Calculations on Ca4ZrSi4O14·5H2O (space group #1) with r2SCAN+rVV10 yield a shear modulus of 46 GPa and a Young modulus of 117 GPa.
Calculations on YVNi (space group #129) with DFT-r2SCAN yield a shear modulus of 32 GPa and a Young modulus of 85 GPa.
With DFT-r2SCAN, we obtain for Co6Ni4Pd3Cu11 (space group #99) a shear modulus of 71 GPa and a Young modulus of 189 GPa.
Calculations on Nb12B2N5 (space group Cm) (no spin) with DFT-r2SCAN yield a shear modulus of 127 GPa and a Young modulus of 328 GPa.
Calculations on KLi3Ti2F12 (space group #167) with DFT-r2SCAN yield a shear modulus of 9 GPa and a Young modulus of 23 GPa.
With DFT-r2SCAN, we obtain for ZnMo2O6 (space group #150) a shear modulus of 95 GPa and a Young modulus of 248 GPa.
Calculations on beta-Si3N4 with DFT-r2SCAN yield a shear modulus of 131 GPa and a Young modulus of 336 GPa. Experiment gives Si3N4 (P63/m) a shear modulus of 120 GPa (β, ceramic, sintered with 2 wt% Al2O3 and 6 wt% Y2O3, over 99.5% dense) and a Young's modulus of 310 GPa (β, ceramic, isotropic polycrystal).
With r2SCAN+rVV10, we obtain for LiSbBr4 (space group #10) a shear modulus of 9 GPa and a Young modulus of 22 GPa.
Calculations on tetragonal Mo2N with DFT-r2SCAN yield a shear modulus of 92 GPa and a Young modulus of 252 GPa. In experiments on Mo2N (fcc, Fm-3m), the Young's modulus is 401 GPa (film, nanoindentation).
Calculations on Sr4HfTiO8 (space group #65) with DFT-r2SCAN yield a shear modulus of 77 GPa and a Young modulus of 193 GPa.
Calculations on YRhSb (space group #189) with DFT-r2SCAN yield a shear modulus of 52 GPa and a Young modulus of 135 GPa.
Calculations on Cu3Be2O5 (space group #47) with r2SCAN+U yield a shear modulus of 48 GPa and a Young modulus of 134 GPa.